Q: What does vdW-DF-C09 give for TiHf3S2Se6 in C2 (remark: doubtful: it includes the strain energy of another functional's geometry)?
A: The enthalpy of formation is -1.43 eV/atom.

Q: What does PBEsol give for Bi3La7N2 in Cmmm?
A: The enthalpy of formation is -1.04 eV/atom.

Q: What does HSE06 give for ZrGe2O6 in P-31m?
A: The enthalpy of formation is -2.31 eV/atom.

Task: estimate the r²SCAN result for Zn6TiSc2 in P6/mmm.
Answer: enthalpy of formation -0.34 eV/atom

Q: What does HSE06+D3(BJ) give for a 2D slab of TiNb2Se6 in C2/m (1 monolayer) (remark: doubtful: it includes the strain energy of another functional's geometry)?
A: The enthalpy of formation is -0.84 eV/atom.

Task: estimate the BEEF-vdW result for Zr2TiAu in P4/mmm (remark: doubtful: it includes the strain energy of another functional's geometry).
Answer: enthalpy of formation -0.26 eV/atom

Q: What does PET-OMat-S (machine-learned potential) give for Cu3Ag in Imma?
A: The enthalpy of formation is 0.07 eV/atom.

Q: What does PET-OMat-S (machine-learned potential) give for Ga2S2Se in I41md?
A: The enthalpy of formation is -0.65 eV/atom.

Q: What does PBEsol give for ordered In0.6Ga0.4As in C2?
A: The enthalpy of formation is -0.24 eV/atom.

Q: What does SevenNet-0 (machine-learned potential) give for CoY2Si2 in C2/m?
A: The enthalpy of formation is -0.80 eV/atom.

Task: estimate the r²SCAN result for Sr2IrGe in R3m.
Answer: enthalpy of formation -0.55 eV/atom

Q: What does r2SCAN+D3(BJ)+SOC give for Ti6CSb2 in Fm-3m (remark: doubtful: it includes the strain energy of another functional's geometry)?
A: The enthalpy of formation is -0.60 eV/atom.